Computed values

tetragonal WPd2Pt intermetallic (I4/mmm); r2SCAN; mean density of states in a window of roughly ±0.2 eV centred on EF 0.520 states/eV per atom; ⟨vF⟩ 5.097 10⁵ m/s
monoclinic Y2Mo2C3 (yttrium molybdenum carbide) (C2/m); TPSS; mean density of states in a window of roughly ±0.2 eV centred on EF 0.304 states/eV per atom
tetragonal Ti5Co3 intermetallic (P4/mmm), external pressure of 6 GPa; PBEsol; mean density of states in a window of roughly ±0.2 eV centred on EF 0.865 states/eV per atom; near-EF spin polarization 0.50 %; largest on-site spin moment 0.332 Bohr magnetons
monoclinic AuAg2Bi4 intermetallic (C2/m), in the unit cell of AuAg2Sn4; HSE06; mean density of states in a window of roughly ±0.2 eV centred on EF 0.309 states/eV per atom